Computed values

Compound  Space group  System  Functional  Remark  Result  experiment
2H-tin(IV) sulfide  P-3m1  atomically thin sheet, 2-layer  r2SCAN+D3(BJ)-ATM  -  electron affinity 5.16 eV  SnS2 (P-3m1): electron affinity = 4.16 eV (single crystal, 300 K, slight surface contamination, possible band bending, XPS and IPES)
(11-20) trigonal Ga2AlAsSb2 surface  P3m1  film 8.5 angstroms in thickness  DFT-PBEsol  -  computed smallest direct gap 0.964 eV  -
TiNbO4  Cmmm  (100) surface, 13.2 Å film  DFT-PBEsol  -  surface energy 0.74 J/m2  -
(10-10) NiAs-type vanadium phosphide surface  -  film 5.3 angstroms in thickness  rVV10  doubtful: it includes the strain energy of another functional's geometry  surface energy 1.68 J/m2  -
monoclinic aluminum indium gallium nitride AlIn2Ga9N12  Cm  -  GFN1-xTB (tight binding)  -  bulk modulus 94 GPa  -
infinite-layer CaCuO2  -  neutral calcium monovacancy, simulation box of 32 atoms  DFT-r2SCAN  -  mean outward shift of the defect site's first shell of neighbours 0.133 Å; largest shift of a host atom 0.143 Å  -
monoclinic tantalum palladium sulfide Ta2PdS6  C2/m  atomically thin sheet, 2-layer  PBE+D3(BJ)  -  density of states within about 0.2 eV of the Fermi level 0.151 states/eV per atom  -
Pb3STe2  P-3m1  (10-10) surface, 15.6 Å film  DFT-PBE  -  surface energy 0.31 J/m2  -